Calculated properties

Task: estimate the PBE result for cubic HgPb3S4 in Pm-3m, #221 (remark: doubtful: it includes the strain energy of another functional's geometry).
Answer: ΔE_mix vs. Fm-3m PbS and Fm-3m HgS 20.03 meV atom⁻¹